First-principles data

## Cd<sub>2</sub>ZnTe<sub>3</sub> (Imm2), -0.75% axial strain in the [001] direction
DFT-PBEsol results
remark: without LO-TO splitting
highest phonon wavenumber at q = 0 (without LO–TO splitting): 177 cm-1

## zincblende AlP, (110) plane strained biaxially by -2%
GFN1-xTB (tight binding) results
remark: without LO-TO splitting
highest phonon wavenumber at q = 0 (without LO–TO splitting): 396 cm-1
experiment: unstrained AlP (F-43m): zone-centre TO phonon 54.3 meV